Q: What does DFT-r2SCAN give for orthorhombic Sc3OsC4 in Immm, no. 71?
A: The lowest plasma energy ħω_p over all polarisations is 1.94 eV, the solar-weighted absorptance of a planar surface is 54 %, the LSPR quality factor −ε′/ε″ (λ = 633 nm) is 0.00, the spectral reflectance at 633 nm is 46 % and the light transmittance τv for a 10-nm-thick layer is 31 %.

Q: What does DFT-PBE give for Y2Sb2TeI in P4/nmm (wavelength: 633, thickness: 10)?
A: The lowest plasma energy ħω_p over all polarisations is 0.20 eV, the spectral reflectance at 633 nm is 39 %, the LSPR quality factor −ε′/ε″ (λ = 633 nm) is 0.00, the L* is 69, the CIE a* is 3 and the colour coordinate b* is -2.

Q: What does DFT-PBE give for trigonal Sc2NF2 in P-3m1, no. 164 (wavelength: 633, thickness: 10)?
A: The lowest plasma energy ħω_p over all polarisations is 0.14 eV, the photon-energy span of the optically clear window above the lowest-lying plasmon mode is 0.17 eV, the spectral reflectance at 633 nm is 46 %, the LSPR quality factor −ε′/ε″ (λ = 633 nm) is 0.00, the L* is 53 and the CIE a* is 18.

Q: What does DFT-r2SCAN give for trigonal Ca6Ni2Si in P-3m1, no. 164?
A: The lowest plasma energy ħω_p over all polarisations is 3.62 eV, the solar-weighted absorptance of a planar surface is 29 %, the LSPR quality factor −ε′/ε″ (λ = 633 nm) is 1.70, the spectral reflectance at 633 nm is 72 %, the luminous transmittance in daylight (10 nm film) is 63 % and the reflectivity difference ΔR between polarisations at λ = 633 nm is 12 points.

Task: estimate the r²SCAN+rVV10 result for Li2YS2 in P-3m1.
Answer: lowest plasma energy ħω_p over all polarisations 0.76 eV, solar-weighted absorptance of a planar surface 57 %, LSPR quality factor −ε′/ε″ (λ = 633 nm) 0.00 and spectral reflectance at 633 nm 39 %

Task: estimate the DFT-r2SCAN result for cubic RaNbO3 in Pm-3m, no. 221.
Answer: lowest plasma energy ħω_p over all polarisations 4.55 eV, solar-weighted absorptance of a planar surface 40 %, LSPR quality factor −ε′/ε″ (λ = 633 nm) 2.55, spectral reflectance at 633 nm 69 %, luminous transmittance in daylight (10 nm film) 98 % and reflectivity difference ΔR between polarisations at λ = 633 nm 0 points

Task: estimate the r²SCAN+rVV10 result for tetragonal CaInTe2 in I41/amd, no. 141.
Answer: lowest plasma energy ħω_p over all polarisations 0.97 eV, solar-weighted absorptance of a planar surface 60 %, LSPR quality factor −ε′/ε″ (λ = 1064 nm) 0.26, spectral reflectance at 1064 nm 64 %, luminous transmittance in daylight (10 nm film) 45 % and reflectivity difference ΔR between polarisations at λ = 1064 nm 56 points

Task: estimate the DFT-r2SCAN result for half-Heusler MgPdSb.
Answer: lowest plasma energy ħω_p over all polarisations 6.27 eV, solar-weighted absorptance of a planar surface 36 %, LSPR quality factor −ε′/ε″ (λ = 250 nm) 0.20, spectral reflectance at 250 nm 42 % and luminous transmittance in daylight (10 nm film) 86 %